Computed values

1. subsurface interstitial C under the Ru/Si-terminated CsCl-type RuSi(110) surface, energetically most favourable site 2.15–4.3 Å into the slab, at 1.4 C atoms per square nanometre: rev-vdW-DF2 largest atomic displacement in the host lattice 0.43 Å, lattice distortion energy of the host 1.34 eV
2. saddle-point configuration for an inward N hop at the (Al,Ni)-terminated NiAl(110) surface, 1.4 N/nm², most stable subsurface site at depth ≤ 2.15 Å ↔ most stable site at depth 2.15–4.3 Å: rev-vdW-DF2 largest atomic displacement in the host lattice 0.35 Å, lattice distortion energy of the host 1.01 eV
3. saddle-point configuration for an inward O hop at the (Al,Ir)-terminated IrAl(110) surface, 5 O adatoms per cell (9.8 per nm²), the least tightly bound one between its lowest-energy adsorbed and absorbed (up to 2.15 Å deep) states, the rest staying on the surface: rev-vdW-DF2 (remark: the saddle leads to a state with another adatom moved) Δr_max of the host atoms (due to all O in the cell) 1.26 Å, host-lattice strain energy per cell due to all O atoms 3.97 eV
4. atomic P on the ferromagnetic Co(0001) surface, P areal density 2.1 nm⁻², minimum-energy site: rev-vdW-DF2 largest atomic displacement in the host lattice 0.07 Å, lattice distortion energy of the host 0.08 eV
5. transition state for C diffusion into Si-terminated PtSi(011), axes b < a < c, 1.3 C atoms/nm², between its most stable site up to 2.37 Å deep and that 2.37 to 4.73 Å deep: rev-vdW-DF2 largest atomic displacement in the host lattice 0.63 Å, lattice distortion energy of the host 2.34 eV
6. P at a subsurface interstitial site of the Al/Sc-terminated Al3Sc(111) surface, 1.1 phosphorus atoms per nm², in the most stable of the sites lying up to 2.15 Å under the surface: rev-vdW-DF2 (remark: a host atom moved far off its site; metastable, as a structure with a displaced host atom lies over 1 eV lower) largest atomic displacement in the host lattice 1.40 Å, lattice distortion energy of the host 2.13 eV
7. TS for inward diffusion of B at Mo(110), 1.8 B/nm², most stable subsurface site at depth ≤ 2.15 Å ↔ most stable site at depth 2.15–4.3 Å: rev-vdW-DF2 largest atomic displacement in the host lattice 1.46 Å, lattice distortion energy of the host 3.09 eV
8. fluorine atom adsorbed on the (111) surface of aluminum, F areal density 2.0 nm⁻², minimum-energy site: rev-vdW-DF2 (remark: has an imaginary mode, so a lower structure may lie near) largest atomic displacement in the host lattice 0.67 Å, lattice distortion energy of the host 0.27 eV
9. subsurface interstitial O under the Al-terminated γ-TiAl(110) surface, indices of the four-atom cell, 1.5 O atoms/nm², most stable site up to 2.15 Å deep: rev-vdW-DF2 largest atomic displacement in the host lattice 0.20 Å, lattice distortion energy of the host 0.34 eV
10. O at a subsurface interstitial site of Si-terminated NbSi2(10-12), energetically most favourable site 2.15–4.3 Å into the slab, at 1.0 O atoms per square nanometre: rev-vdW-DF2 largest atomic displacement in the host lattice 0.66 Å, lattice distortion energy of the host 0.86 eV
11. atomic S on the Ir(100) surface, 1.7 S atoms/nm², most stable site: rev-vdW-DF2 (remark: the real surface reconstructs, unlike this one) largest atomic displacement in the host lattice 0.04 Å, lattice distortion energy of the host 0.07 eV
12. transition state for H diffusion into Si-terminated CoSi2(111), H coverage 2.0 atoms/nm², between the most stable surface site and the most stable subsurface site up to 2.58 Å deep: rev-vdW-DF2 largest atomic displacement in the host lattice 0.49 Å, lattice distortion energy of the host 0.53 eV
13. subsurface H_i in Ru(10-10), 1.4 hydrogen atoms per nm², in the most stable of the sites lying up to 2.15 Å under the surface: rev-vdW-DF2 largest atomic displacement in the host lattice 0.08 Å, lattice distortion energy of the host 0.15 eV
14. transition state for F diffusion into Si-terminated TaSi2(10-12), 1.0 F/nm², most stable subsurface site at depth ≤ 2.15 Å ↔ most stable site at depth 2.15–4.3 Å: rev-vdW-DF2 (remark: the saddle leads to a state with a displaced host atom) largest atomic displacement in the host lattice 0.93 Å, lattice distortion energy of the host 1.74 eV
15. subsurface interstitial Cl under the Al-terminated RuAl(100) surface, 1.4 Cl atoms/nm², most stable site up to 2.15 Å deep: rev-vdW-DF2 (remark: a host atom moved far off its site) largest atomic displacement in the host lattice 1.46 Å, lattice distortion energy of the host 3.63 eV
16. saddle-point configuration for an inward O hop at the (Ni,Si)-terminated NiSi(111) surface, axes b < a < c, the most weakly bound atom of an adsorbed layer of 5.2 O atoms/nm² (4 per cell), with the others left on the surface, between its most stable site on the surface and that up to 2.15 Å deep: rev-vdW-DF2 (remark: the layer reconstructs the surface, and other reconstructions may be lower; the saddle leads to a state with a displaced host atom) Δr_max of the host atoms (due to all O in the cell) 2.46 Å, host-lattice strain energy per cell due to all O atoms 3.32 eV
17. TS for inward diffusion of H at Rh(111), 6 H adatoms per cell (10.6 per nm²), the least tightly bound one between its lowest-energy adsorbed and absorbed (up to 2.15 Å deep) states, the rest staying on the surface: rev-vdW-DF2 Δr_max of the host atoms (due to all H in the cell) 0.14 Å, host-lattice strain energy per cell due to all H atoms 0.28 eV
18. F at a subsurface interstitial site of the Al/Co-terminated CoAl(110) surface, 1.5 fluorine atoms per nm², in the most stable of the sites lying up to 2.15 Å under the surface: rev-vdW-DF2 largest atomic displacement in the host lattice 0.57 Å, lattice distortion energy of the host 1.61 eV
19. subsurface interstitial H under the W(110) surface, 1.8 H atoms/nm², most stable site 2.15 to 4.3 Å deep: rev-vdW-DF2 largest atomic displacement in the host lattice 0.10 Å, lattice distortion energy of the host 0.21 eV
20. O absorbed interstitially just under the Si-terminated (112) surface of MoSi2 (tetragonal), energetically most favourable site 2.15–4.3 Å into the slab, at 1.2 O atoms per square nanometre: rev-vdW-DF2 largest atomic displacement in the host lattice 0.49 Å, lattice distortion energy of the host 1.62 eV
21. H_ad on CoSi(100) (mixed Co/Si termination), weakest-bound of 8 H_ads per cell (10.3 nm⁻²), lowest-energy site, the rest coadsorbed: rev-vdW-DF2 (remark: metastable, as a structure with two adatoms bonded lies lower) Δr_max of the host atoms (due to all H in the cell) 0.13 Å, host-lattice strain energy per cell due to all H atoms 0.31 eV
22. atomic O on the Si-terminated MnP-type RhSi(011) surface, axes b < a < c, 1.3 O atoms/nm², most stable site: rev-vdW-DF2 largest atomic displacement in the host lattice 0.22 Å, lattice distortion energy of the host 0.26 eV
23. atomic F on the Si-terminated tetragonal WSi2(112) surface, 1.2 F atoms/nm², most stable site: rev-vdW-DF2 largest atomic displacement in the host lattice 0.23 Å, lattice distortion energy of the host 0.03 eV
24. subsurface interstitial O under the Si-terminated NiSi2(111) surface, the most weakly bound atom of an adsorbed layer of 5.9 O atoms/nm² (3 per cell), with the others left on the surface, most stable site 2.58 to 5.16 Å deep: rev-vdW-DF2 (remark: the layer reconstructs the surface, and other reconstructions may be lower) Δr_max of the host atoms (due to all O in the cell) 0.96 Å, host-lattice strain energy per cell due to all O atoms 3.25 eV